crystal & symmetry & method & remark & highest phonon wavenumber at q = 0 (without LO–TO splitting) [cm^-1] \\
\hline
Ta4ZnGaC2 & P-6m2 & DFT-PBEsol & without LO-TO splitting & 698 \\
ZnCaBa & No. 107 & PET-OMAD-S (machine-learned potential) & without LO-TO splitting & 142 \\
Cu₄Ni & No. 139 & PET-OMat-S (machine-learned potential) & without LO-TO splitting & 265 \\
Au3Ag3In2 & P3m1 & DFT-PBEsol & without LO-TO splitting & 168 \\
Pd₂W & No. 71 & EAM (force field) & without LO-TO splitting & 166 \\
HfPdAgIn & F-43m & DFT-PBEsol & without LO-TO splitting & 147 \\
RuTa₁₁ & No. 71 & DFT-PBEsol & without LO-TO splitting & 184 \\
PdFe₂Ti₃ & No. 123 & EAM (force field) & without LO-TO splitting & 264 \\